Compound	System	Method	Remark	Total electron-impact ionization cross section at 50 eV [Å²]	Total electron-impact ionization cross section at 70 eV [Å²]	Total electron-impact ionization cross section at 100 eV [Å²]	Total electron-impact ionization cross section at 200 eV [Å²]	Total electron-impact ionization cross section at 500 eV [Å²]	Total electron-impact ionization cross section at 1000 eV [Å²]
gaseous Fe(CO)	name: carbonyliron	binary-encounter-Bethe (BEB) theory on G0W0 levels//ωB97X-D3(BJ)	not checked against measurements; a ground state's spin is unsure	7.23	7.68	7.71	6.65	4.31	2.74
gaseous Hf(NMe2)3	name: tris(dimethylamido)hafnium	binary-encounter-Bethe (BEB) theory on G0W0 levels//ωB97X-D3(BJ)	not checked against measurements	31.0	32.3	31.1	24.4	14.2	8.55
gaseous IrCp(N2)	name: (cyclopentadienyl)(dinitrogen)iridium	binary-encounter-Bethe (BEB) theory on G0W0 levels//ωB97X-D3(BJ)	not checked against measurements	22.4	23.3	22.6	17.9	10.6	6.41